Computed values

SrHfO3 in R-3c, holes; HSE06+SOC; Seebeck coefficient α for a doping density of 1e+18/cm³ at 900 K 884 uV/K; Seebeck coefficient α for a doping density of 1e+19/cm³ at 900 K 686 uV/K; Seebeck coefficient α for a doping density of 1e+20/cm³ at 900 K 488 uV/K; Seebeck coefficient α for a doping density of 1e+21/cm³ at 900 K 291 uV/K
Sr₂WO₅ in #62, p-type carriers; HSE06+SOC; Seebeck coefficient α for a doping density of 1e+18/cm³ at 900 K 833 uV/K; Seebeck coefficient α for a doping density of 1e+19/cm³ at 900 K 634 uV/K; Seebeck coefficient α for a doping density of 1e+20/cm³ at 900 K 436 uV/K; Seebeck coefficient α for a doping density of 1e+21/cm³ at 900 K 240 uV/K
X2-scandium oxyorthosilicate, p-type carriers; r2SCAN+SOC; Seebeck coefficient α for a doping density of 1e+18/cm³ at 900 K 813 uV/K; Seebeck coefficient α for a doping density of 1e+19/cm³ at 900 K 615 uV/K; Seebeck coefficient α for a doping density of 1e+20/cm³ at 900 K 416 uV/K; Seebeck coefficient α for a doping density of 1e+21/cm³ at 900 K 218 uV/K
Hg3S2F2 in I213, holes; r2SCAN+SOC; Seebeck coefficient α for a doping density of 1e+18/cm³ at 900 K 839 uV/K; Seebeck coefficient α for a doping density of 1e+19/cm³ at 900 K 641 uV/K; Seebeck coefficient α for a doping density of 1e+20/cm³ at 900 K 442 uV/K; Seebeck coefficient α for a doping density of 1e+21/cm³ at 900 K 243 uV/K
Be₂(BO₃)F in #167, CB electrons; HSE06+SOC; Seebeck coefficient α for a doping density of 1e+18/cm³ at 900 K -574 uV/K; Seebeck coefficient α for a doping density of 1e+19/cm³ at 900 K -377 uV/K; Seebeck coefficient α for a doping density of 1e+20/cm³ at 900 K -189 uV/K
C4H9NaO7 in P-1, electrons; r2SCAN+SOC; Seebeck coefficient α for a doping density of 1e+18/cm³ at 900 K -732 uV/K; Seebeck coefficient α for a doping density of 1e+19/cm³ at 900 K -534 uV/K; Seebeck coefficient α for a doping density of 1e+20/cm³ at 900 K -334 uV/K; Seebeck coefficient α for a doping density of 1e+21/cm³ at 900 K -128 uV/K
V₂O₅ (vanadium(V) oxide) in #63, p-type carriers; r2SCAN+SOC (remark: The holes are so heavy that they may hop rather than move in bands, which the calculation assumes); Seebeck coefficient α for a doping density of 1e+18/cm³ at 900 K 878 uV/K; Seebeck coefficient α for a doping density of 1e+19/cm³ at 900 K 679 uV/K; Seebeck coefficient α for a doping density of 1e+20/cm³ at 900 K 481 uV/K; Seebeck coefficient α for a doping density of 1e+21/cm³ at 900 K 282 uV/K
olivine-type LiScSiO₄, p-type carriers; r2SCAN+SOC; Seebeck coefficient α for a doping density of 1e+18/cm³ at 900 K 825 uV/K; Seebeck coefficient α for a doping density of 1e+19/cm³ at 900 K 626 uV/K; Seebeck coefficient α for a doping density of 1e+20/cm³ at 900 K 428 uV/K; Seebeck coefficient α for a doping density of 1e+21/cm³ at 900 K 227 uV/K
RbCu₂VS₄ in #40, CB electrons; r2SCAN+SOC (remark: The undoped crystal's own electrons and holes change the coefficient by 10 μV/K or more up to 10¹⁹ per cm³ at 900 K, and the second set's often at heavier doping and lower temperature too. Those values hang on the gap, and on giving electrons and holes the same relaxation time. r2SCAN usually makes a gap too narrow. HSE06 gives these bands a gap of 2.13 eV; The electrons are so heavy that they may hop rather than move in bands, which the calculation assumes); Seebeck coefficient α for a doping density of 1e+18/cm³ at 900 K -217 uV/K; Seebeck coefficient α for a doping density of 1e+19/cm³ at 900 K -622 uV/K; Seebeck coefficient α for a doping density of 1e+20/cm³ at 900 K -437 uV/K; Seebeck coefficient α for a doping density of 1e+21/cm³ at 900 K -239 uV/K
LiNbO3-type PbZnO₃, CB electrons; r2SCAN+SOC (remark: The undoped crystal's own electrons and holes change the coefficient by 10 μV/K or more up to 10¹⁸ per cm³ at 300 K, up to 10¹⁹ at 600 K and up to 10¹⁹ at 900 K, and the second set's often at heavier doping and lower temperature too. Those values hang on the gap, and on giving electrons and holes the same relaxation time. r2SCAN usually makes a gap too narrow. HSE06 gives these bands a gap of 1.19 eV); Seebeck coefficient α for a doping density of 1e+18/cm³ at 900 K -120 uV/K; Seebeck coefficient α for a doping density of 1e+19/cm³ at 900 K -121 uV/K; Seebeck coefficient α for a doping density of 1e+20/cm³ at 900 K -84 uV/K
La₃WO₆(BO₃) in #173, p-type carriers; HSE06+SOC (remark: The holes are so heavy that they may hop rather than move in bands, which the calculation assumes); Seebeck coefficient α for a doping density of 1e+18/cm³ at 900 K 856 uV/K; Seebeck coefficient α for a doping density of 1e+19/cm³ at 900 K 658 uV/K; Seebeck coefficient α for a doping density of 1e+20/cm³ at 900 K 459 uV/K; Seebeck coefficient α for a doping density of 1e+21/cm³ at 900 K 258 uV/K
CaNiF₆ in #148, CB electrons; HSE06+SOC (remark: The electrons are so heavy that they may hop rather than move in bands, which the calculation assumes); Seebeck coefficient α for a doping density of 1e+18/cm³ at 900 K -891 uV/K; Seebeck coefficient α for a doping density of 1e+19/cm³ at 900 K -692 uV/K; Seebeck coefficient α for a doping density of 1e+20/cm³ at 900 K -494 uV/K; Seebeck coefficient α for a doping density of 1e+21/cm³ at 900 K -294 uV/K
MgCdGe2As4 in I-4, holes; r2SCAN+SOC (remark: The undoped crystal's own electrons and holes change the coefficient by 10 μV/K or more up to 10¹⁸ per cm³ at 900 K, and the second set's often at heavier doping and lower temperature too. Those values hang on the gap, and on giving electrons and holes the same relaxation time. r2SCAN usually makes a gap too narrow. HSE06 gives these bands a gap of 1.10 eV); Seebeck coefficient α for a doping density of 1e+18/cm³ at 900 K 514 uV/K; Seebeck coefficient α for a doping density of 1e+19/cm³ at 900 K 449 uV/K; Seebeck coefficient α for a doping density of 1e+20/cm³ at 900 K 266 uV/K; Seebeck coefficient α for a doping density of 1e+21/cm³ at 900 K 120 uV/K
GdFeO3-type BiRhO₃, CB electrons; r2SCAN+SOC (remark: The undoped crystal's own electrons and holes change the coefficient by 10 μV/K or more up to 10¹⁹ per cm³ at 600 K and up to 10²⁰ at 900 K, and the second set's often at heavier doping and lower temperature too. Those values hang on the gap, and on giving electrons and holes the same relaxation time. r2SCAN usually makes a gap too narrow. HSE06 gives these bands a gap of 1.65 eV); Seebeck coefficient α for a doping density of 1e+18/cm³ at 900 K -78 uV/K; Seebeck coefficient α for a doping density of 1e+19/cm³ at 900 K -164 uV/K; Seebeck coefficient α for a doping density of 1e+20/cm³ at 900 K -358 uV/K; Seebeck coefficient α for a doping density of 1e+21/cm³ at 900 K -206 uV/K
InGa₂Sb₃ in #9, p-type carriers; r2SCAN+SOC (remark: The undoped crystal's own electrons and holes change the coefficient by 10 μV/K or more up to 10¹⁸ per cm³ at 300 K, up to 10¹⁹ at 600 K and up to 10¹⁹ at 900 K, and the second set's often at heavier doping and lower temperature too. Those values, of which some even have their sign reversed, hang on the gap, and on giving electrons and holes the same relaxation time. r2SCAN usually makes a gap too narrow. HSE06 gives these bands a gap of 0.40 eV); Seebeck coefficient α for a doping density of 1e+18/cm³ at 900 K -112 uV/K; Seebeck coefficient α for a doping density of 1e+19/cm³ at 900 K 152 uV/K; Seebeck coefficient α for a doping density of 1e+20/cm³ at 900 K 172 uV/K
ordered W₀.₅Mo₀.₅S₂ in #38, p-type carriers; HSE06+SOC; Seebeck coefficient α for a doping density of 1e+18/cm³ at 900 K 597 uV/K; Seebeck coefficient α for a doping density of 1e+19/cm³ at 900 K 400 uV/K; Seebeck coefficient α for a doping density of 1e+20/cm³ at 900 K 211 uV/K; Seebeck coefficient α for a doping density of 1e+21/cm³ at 900 K 88 uV/K